Computed values

We ran HSE06 on Th2N2Se in P-3m1 (+1% uniaxial strain along [1-100]) and found that its theoretical minimum direct band gap is 2.455 eV.
When CaO2Sr in R-3m, #166 is calculated with PBEsol, the hole effective mass (harmonic mean over directions) is 0.822 m₀, the modulus of rigidity (Hill average) is 66.78 GPa, the aggregate Young's modulus Y (VRH) is 164.8 GPa, the single-crystal elastic constant C11 is 187.3 GPa and the single-crystal elastic constant C12 is 59.33 GPa.